DFT results

MgPtPdAl (F-43m), (110) surface, 8.7 Å film by HISS → calculated bandgap energy 0.0 eV
Ba2MgAsSb, film, in (100) orientation,, thickness ≈ 10 Å, indices referred to the ordered cell, Sr substituted for the outermost Ba by vdW-DF3-opt2 → calculated bandgap energy 0.7 eV